Calculated properties

bilayer of GaSe-type GaInS2 (S-Ga-In-S from the bottom) on GaSe-type GaInS2 (S-In-Ga-S from the bottom) with its upper layer shifted 1/6 of the cell's long diagonal from AbbA AbbA stacking, sites lettered from the bottom, anions in capitals, AbbA BccB is at 1/3 by r²SCAN+rVV10 (remark: not checked against measurements) → energy referenced to the AbbA BccB configuration 48.98 meV per unit cell, interlayer gap Δz between the interfacial atomic planes 3.533 Å, electrostatic potential step Δφ across the slab (vacuum above minus below) 0.5 mV
bilayer of GaSe-type Ga2SSe (S-Ga-Ga-Se from the bottom) on GaS with its upper layer shifted 1/6 of the cell's long diagonal from AbbA AbbA stacking, sites lettered from the bottom, anions in capitals, strained to a common lattice, AbbA BccB is at 1/3 by r²SCAN+rVV10 (remark: not checked against measurements) → energy referenced to the AbbA BccB configuration 41.97 meV per unit cell, interlayer gap Δz between the interfacial atomic planes 3.547 Å, electrostatic potential step Δφ across the slab (vacuum above minus below) 214.1 mV
bilayer of GaSe-type Ga2SeTe (Se-Ga-Ga-Te from the bottom) in AbbA AbbA stacking, sites labeled bottom to top, uppercase for anions and lowercase for cations by DFT (LDA) (remark: not checked against measurements) → energy referenced to the AbbA BccB configuration 74.27 meV per unit cell, interlayer gap Δz between the interfacial atomic planes 3.990 Å, electrostatic potential step Δφ across the slab (vacuum above minus below) 632.3 mV
a bilayer of GaSe-type In2SSe (Se-In-In-S from the bottom) on GaSe-type In2SSe (S-In-In-Se from the bottom) with its upper layer shifted 5/12 of the cell's long diagonal from AbbA AbbA stacking, sites lettered from the bottom, anions in capitals, AbbA BccB is at 1/3 by r²SCAN+rVV10 (remark: not checked against measurements) → energy referenced to the AbbA BccB configuration 9.48 meV per unit cell, interlayer gap Δz between the interfacial atomic planes 3.223 Å, electrostatic potential step Δφ across the slab (vacuum above minus below) -3.6 mV